Calculated properties

Task: estimate the r2SCAN+U result for orthorhombic Al4Ca3CoO10 (Pca21, #29).
Answer: elastic constant (C44) 60.3 GPa, elastic constant (C55) 56.3 GPa and elastic constant (C66) 47.5 GPa

Q: What does HSE06 hybrid DFT give for tetragonal Br2Cs2F4Se (I4/mmm, #139)?
A: The calculated least direct gap is 2.27 eV and the calculated band gap with spin-orbit coupling is 2.25 eV.

Task: estimate the HSE06 hybrid DFT result for rhombohedral As3Mg4Na (R-3m, #166).
Answer: calculated least direct gap 1.63 eV and calculated band gap with spin-orbit coupling 1.55 eV

Task: estimate the r2SCAN meta-GGA result for tetragonal AgCr2O8Tb (I-4m2, #119).
Answer: energy of formation -2.11 eV per atom

Task: estimate the r2SCAN+rVV10 result for monoclinic TcC4H6S4 (C2/m, #12).
Answer: gap slope with pressure -51.4 meV/GPa, calculated gap slope with log volume 0.68 eV, calculated least direct gap slope with log volume 0.33 eV and hydrostatic bulk modulus 13.3 GPa

Task: estimate the r2SCAN+rVV10 shifted to the HSE06 gap result for monoclinic Br3SbZn3 (Pm, #6).
Answer: refractive index at 589 nm (at 30° from c) 2.36, refractive index at 589 nm (at 26° from a) 2.39 and refractive index at 589 nm (along b) 2.44

Q: What does r2SCAN+U+rVV10 give for monoclinic Br6Cu2K2Mn (C2/m, #12)?
A: The electron mass (along b) is 0.31 m_e, the electron mass (at 14° from c) is 0.50 m_e and the electron mass (at 14° from the normal to the bc plane) is 0.55 m_e.

Q: What does r2SCAN+rVV10 give for monoclinic AgTe (C2/m, #12)?
A: The nearest neighbours (Te–Te) is 2.91 Å and the nearest neighbours (Ag–Te) is 2.94 Å.

Q: What does r2SCAN+rVV10 give for Pu2OSeBr2 (Pmc21)?
A: The nearest neighbours (Pu–O) is 2.29 Å, the nearest neighbours (Pu–Br) is 2.85 Å and the nearest neighbours (Pu–Se) is 2.88 Å.

Q: What does r2SCAN+rVV10 shifted to the HSE06 gap give for Li3Ba2USe6 (C2/m)?
A: The refractive index at 589 nm (along b) is 2.62, the refractive index at 589 nm (nearly perpendicular to the bc plane) is 2.62 and the refractive index at 589 nm (at 10° from c) is 2.67.

Q: What does r2SCAN meta-GGA give for Sr8RhAu2In (P2/m)?
A: The volume is 42.4 Å³ per atom.

Q: What does r2SCAN meta-GGA give for Li2InAlF6 (Imm2)?
A: The calculated band gap is 4.29 eV.